Computed values

According to r2SCAN+rVV10, the interface between Pd(111) and orthorhombic perovskite-type LaScO3(001) has an interface spacing of 1.84 Å.
According to r2SCAN+rVV10, the interface between Ag(111) and SiO2(0001) (quartz type) has an interface spacing of 3.10 Å.
At the r2SCAN+rVV10 level, the interface between TiN(001) and zircon-type ZrSiO4(100) shows an interface spacing of 2.06 Å.
According to r2SCAN+rVV10, the interface between Sn(100) and rock salt-type NaCl(001) has an interface spacing of 3.66 Å.
At the r2SCAN+rVV10 level, the interface between TiAl(101) and rhombohedral oxyfluoride-type YOF(0001) shows an interface spacing of 1.53 Å.
According to r2SCAN+rVV10, the interface between Rh(111) and Hf-terminated orthorhombic perovskite-type SrHfO3(101) has an interface spacing of 2.15 Å.
At the r2SCAN+rVV10 level, Cu(001) on Ca-ended CaTiO3(010) (orthorhombic perovskite structure) shows an interface spacing of 2.25 Å.
At the r2SCAN+rVV10 level, Pt(111) on SrO(001) (rock salt structure) shows an interface spacing of 2.57 Å.
According to r2SCAN+rVV10, the interface between Mo(110) and olivine-type BeAl2O4(100) has an interface spacing of 1.71 Å.
At the r2SCAN+rVV10 level, the interface between Sn(100) and TiO2(110) (brookite type) shows an interface spacing of 2.35 Å.
At the r2SCAN+rVV10 level, the interface between NiAl(110) and β-YF3-type YF3(111) shows an interface spacing of 1.87 Å.
At the r2SCAN+rVV10 level, Ni(111) on BaO-ended BaZrO3(001) (cubic perovskite structure) shows an interface spacing of 2.38 Å.
At the r2SCAN+rVV10 level, Ru(0001) on Bi2O3(−101) (bismite structure) shows an interface spacing of 1.96 Å.
According to r2SCAN+rVV10, W(110) on Mg-ended KMgF3(001) (cubic perovskite structure) has an interface spacing of 2.42 Å.
According to r2SCAN+rVV10, the interface between Co(0001) and scheelite-type PbWO4(101) has an interface spacing of 2.13 Å.
According to r2SCAN+rVV10, Pd(111) on LaAlO3(10−10) (rhombohedral perovskite structure) has an interface spacing of 1.69 Å.
According to r2SCAN+rVV10, Pt(111) on SiO2(110) (rutile structure) has an interface spacing of 2.01 Å.
According to r2SCAN+rVV10, the interface between Ir(111) and thortveitite-type Sc2Si2O7(110) has an interface spacing of 2.13 Å.
According to r2SCAN+rVV10, the interface between Al3Sc(111) and matlockite-type LaOBr(001) has an interface spacing of 3.09 Å.
According to r2SCAN+rVV10, the interface between Rh(111) and orthorhombic perovskite-type LaScO3(001) has an interface spacing of 1.77 Å.
At the r2SCAN+rVV10 level, the interface between Fe(110) and BaO-terminated cubic perovskite-type BaZrO3(001) shows an interface spacing of 2.50 Å.
At the r2SCAN+rVV10 level, the interface between Re(0001) and HfO2(001) (baddeleyite type) shows an interface spacing of 1.46 Å.
According to r2SCAN+rVV10, the interface between Cu(111) and rock salt-type MgO(110) has an interface spacing of 2.20 Å.
According to r2SCAN+rVV10, the interface between NiAl(110) and Ca-terminated orthorhombic perovskite-type CaTiO3(010) has an interface spacing of 2.44 Å.